Computed values

We ran LAK on r²SCAN geometries on an O atom (bonded to 2 In, 1 Ga and 1 Zn; 3.17 Å from the defect) at an O vacancy holding one H (charge -1; as H on metal; the missing O was bonded to 2 In and 1 Zn; nearest metals In at 2.0 Å, In at 2.1 Å, Zn at 2.4 Å, Ga at 2.8 Å and Ga at 2.9 Å) in am-InGaZnO4 (remark: such values missed their lab check; a learned potential made the glass; metals trap two of the electrons, and in HSE06 such forms are almost never as stable as charge +1) and found that its NQCC C_Q for ¹⁷O is -2.64 MHz. We ran r²SCAN on an O atom (of a hydroxyl; neighbours Zn at 2.10 Å (which has 5 O), In at 2.30 Å (5 O), In at 2.47 Å (6 O), In at 2.58 Å (6 O); H at 0.975 Å; 0.97 Å from the defect) at interstitial H (charge -1; as a hydroxyl; nearest metals Zn at 2.3 Å, Ga at 2.5 Å, In at 2.7 Å, In at 2.7 Å and In at 2.7 Å) in amorphous oxide with a metal composition of In:Ga:Zn = 3:2:1 (remark: such values missed their lab check; a learned potential made the glass; it may ionize in a larger cell; metals trap two of the electrons, and in HSE06 such forms are almost never as stable as charge +1; includes a lasting rearrangement of the glass) and found that its NQCC C_Q for ¹⁷O is -6.04 MHz and its quadrupolar asymmetry parameter η_Q is 0.26. We ran HSE06 on r²SCAN geometries on an O atom (bonded to 3 In and 1 Ga at 1.91 to 2.41 Å) in amorphous oxide with a metal composition of In:Ga:Zn = 1:1:2 (quenched, defect-free, sample ID 5) (remark: such values missed their lab check; a learned potential made the glass) and found that its NQCC C_Q for ¹⁷O is 1.85 MHz. When an O atom (bonded to 2 In and 1 Zn at 1.91 to 2.09 Å) in amorphous In-Ga-Zn oxide (In:Ga:Zn = 5:1:6) (defect-free, quenched sample 4) is calculated with HSE06 on r²SCAN geometries (remark: such values missed their lab check; a learned potential made the glass), the NQCC C_Q for ¹⁷O is 5.39 MHz. When an O atom (bonded to 2 In and 1 Zn; 3.92 Å from the defect) at interstitial H (charge -1; as H on metal; nearest metals Zn at 1.6 Å, In at 2.0 Å, Zn at 2.8 Å, Zn at 3.5 Å and Zn at 3.6 Å) in amorphous oxide with a metal composition of In:Ga:Zn = 2:1:2 is calculated with LAK on r²SCAN geometries (remark: such values missed their lab check; a learned potential made the glass; usually not the lowest form at this charge), the NQCC C_Q for ¹⁷O is 4.94 MHz. When an O atom (bonded to 2 Ga and 1 Zn; 2.77 Å from the defect) at interstitial H (charge +1; as a hydroxyl; nearest metals Ga at 2.3 Å, Zn at 2.5 Å, In at 2.6 Å, In at 2.9 Å and Ga at 2.9 Å) in amorphous oxide with a metal composition of In:Ga:Zn = 1:3:6 is calculated with HSE06 on r²SCAN geometries (remark: such values missed their lab check; a learned potential made the glass), the NQCC C_Q for ¹⁷O is 5.88 MHz. When an O atom (bonded to 3 In; 3.58 Å from the defect) at an O vacancy holding one H (charge -1; as H on metal; the missing O was bonded to 1 In, 1 Ga and 1 Zn; nearest metals In at 2.2 Å, In at 2.6 Å, Ga at 3.3 Å, Zn at 3.6 Å and Ga at 3.8 Å) in amorphous oxide with a metal composition of In:Ga:Zn = 2:1:1 is calculated with HSE06 on r²SCAN geometries (remark: such values missed their lab check; a learned potential made the glass; it may ionize in a larger cell; metals trap two of the electrons, and in HSE06 such forms are almost never as stable as charge +1; includes a lasting rearrangement of the glass), the NQCC C_Q for ¹⁷O is 6.16 MHz. When an O atom (bonded to 3 Ga; 3.00 Å from the defect) at an O vacancy holding one H (charge +1; as H on metal; the missing O was bonded to 1 In and 2 Ga; nearest metals Ga at 1.8 Å, In at 2.2 Å, Ga at 2.3 Å, Ga at 3.4 Å and Ga at 3.7 Å) in amorphous In-Ga-O with In:Ga = 1:5 is calculated with LAK on r²SCAN geometries (remark: such values missed their lab check; a learned potential made the glass), the NQCC C_Q for ¹⁷O is 4.80 MHz. When an O atom (bonded to 1 In, 2 Ga and 1 Zn; 2.64 Å from the defect) at an O vacancy (charge 0; the missing O was bonded to 3 In and 1 Zn; nearest metals Zn at 1.6 Å, In at 2.0 Å, In at 2.2 Å, In at 2.4 Å and In at 3.6 Å) in amorphous oxide with a metal composition of In:Ga:Zn = 5:1:3 is calculated with LAK on r²SCAN geometries (remark: such values missed their lab check; a learned potential made the glass; it may ionize in a larger cell), the NQCC C_Q for ¹⁷O is 2.81 MHz. We ran HSE06 on r²SCAN geometries on an O atom (bonded to 1 In and 2 Ga; 3.58 Å from the defect) at interstitial H (charge -1; as a hydroxyl; nearest metals Zn at 2.5 Å, Ga at 2.5 Å, In at 2.7 Å, Ga at 2.8 Å and Ga at 2.8 Å) in amorphous In-Ga-Zn oxide (In:Ga:Zn = 2:2:1) (remark: such values missed their lab check; a learned potential made the glass; metals trap two of the electrons, and in HSE06 such forms are almost never as stable as charge +1) and found that its NQCC C_Q for ¹⁷O is 4.95 MHz. When an O atom (bonded to 1 Ga and 2 Zn at 1.80 to 1.97 Å) in amorphous oxide with a metal composition of In:Ga:Zn = 1:2:1 (quenched, defect-free, sample ID 2) is calculated with r²SCAN (remark: such values missed their lab check; a learned potential made the glass; the sign means little, as η is near 1), the NQCC C_Q for ¹⁷O is -4.16 MHz and the quadrupolar asymmetry parameter η_Q is 0.94. We ran HSE06 on r²SCAN geometries on an O atom (bonded to 1 Ga and 2 Zn at 1.79 to 1.97 Å) in amorphous Ga-Zn-O with Ga:Zn = 1:5 (quenched, defect-free, sample ID 2) (remark: such values missed their lab check; a learned potential made the glass) and found that its NQCC C_Q for ¹⁷O is 4.25 MHz. We ran HSE06 on r²SCAN geometries on an O atom (bonded to 3 In and 1 Ga; 2.72 Å from the defect) at interstitial H (charge -1; as H on metal; nearest metals In at 1.9 Å, In at 2.0 Å, In at 2.4 Å, Ga at 2.7 Å and Ga at 3.2 Å) in amorphous In-Ga oxide (In:Ga = 2:1) (remark: such values missed their lab check; a learned potential made the glass; usually not the lowest form at this charge) and found that its NQCC C_Q for ¹⁷O is -3.69 MHz. When an O atom (bonded to 1 In, 1 Ga and 1 Zn; to 1 In, 1 Ga and 2 Zn without the defect; 2.32 Å from the defect) at an O vacancy (charge +2; the missing O was bonded to 2 Ga and 1 Zn; nearest metals Zn at 2.6 Å, Ga at 3.0 Å, Zn at 3.1 Å, Ga at 3.1 Å and In at 3.1 Å) in amorphous oxide with a metal composition of In:Ga:Zn = 1:1:4 is calculated with HSE06 on r²SCAN geometries (remark: such values missed their lab check; a learned potential made the glass; includes a lasting rearrangement of the glass), the NQCC C_Q for ¹⁷O is 4.69 MHz. We ran r²SCAN on an O atom (bonded to 3 In and 1 Zn; 3.82 Å from the defect) at interstitial H (charge -1; as a hydroxyl; nearest metals Ga at 2.4 Å, Zn at 2.5 Å, Ga at 2.8 Å, Ga at 2.9 Å and In at 3.0 Å) in amorphous oxide with a metal composition of In:Ga:Zn = 4:2:3 (remark: such values missed their lab check; a learned potential made the glass; it may ionize in a larger cell; metals trap two of the electrons, and in HSE06 such forms are almost never as stable as charge +1; includes a lasting rearrangement of the glass) and found that its NQCC C_Q for ¹⁷O is -1.77 MHz and its quadrupolar asymmetry parameter η_Q is 0.74. We ran HSE06 on r²SCAN geometries on an O atom (bonded to 2 Ga and 1 Zn; 3.39 Å from the defect) at interstitial H (charge -1; as H on metal; nearest metals Zn at 1.8 Å, In at 1.8 Å, Ga at 2.6 Å, Zn at 2.9 Å and Zn at 3.0 Å) in amorphous oxide with a metal composition of In:Ga:Zn = 1:3:2 (remark: such values missed their lab check; a learned potential made the glass; usually not the lowest form at this charge) and found that its NQCC C_Q for ¹⁷O is 5.62 MHz. We ran LAK on r²SCAN geometries on an O atom (bonded to 1 In, 1 Ga and 2 Zn at 1.84 to 2.48 Å) in amorphous oxide with a metal composition of In:Ga:Zn = 3:1:2 (quenched, defect-free, sample ID 4) (remark: such values missed their lab check; a learned potential made the glass) and found that its NQCC C_Q for ¹⁷O is 3.97 MHz. When an O atom (bonded to 3 Ga; 2.56 Å from the defect) at interstitial H (charge +1; as a hydroxyl; nearest metals Ga at 2.2 Å, Ga at 2.3 Å, Ga at 2.6 Å, Ga at 2.9 Å and Ga at 2.9 Å) in am-Ga2O3 is calculated with r²SCAN (remark: such values missed their lab check; a learned potential made the glass; includes a lasting rearrangement of the glass), the NQCC C_Q for ¹⁷O is 5.07 MHz and the quadrupolar asymmetry parameter η_Q is 0.79. When an O atom (bonded to 2 Ga and 1 Zn; 2.46 Å from the defect) at interstitial H (charge -1; as H on metal; nearest metals Ga at 1.7 Å, Ga at 1.8 Å, Ga at 3.2 Å, Ga at 3.3 Å and Ga at 3.6 Å) in amorphous Ga-Zn-O with Ga:Zn = 2:1 is calculated with HSE06 on r²SCAN geometries (remark: such values missed their lab check; a learned potential made the glass; usually not the lowest form at this charge; includes a lasting rearrangement of the glass), the NQCC C_Q for ¹⁷O is 4.99 MHz. When an O atom (bonded to 2 In and 2 Zn; 3.24 Å from the defect) at an O vacancy (charge 0; the missing O was bonded to 2 In and 2 Zn; nearest metals In at 1.4 Å, Zn at 2.1 Å, In at 2.7 Å, Zn at 3.2 Å and Zn at 3.3 Å) in amorphous In-Zn oxide (In:Zn = 1:3) is calculated with LAK on r²SCAN geometries (remark: such values missed their lab check; a learned potential made the glass; includes a lasting rearrangement of the glass), the NQCC C_Q for ¹⁷O is -2.67 MHz.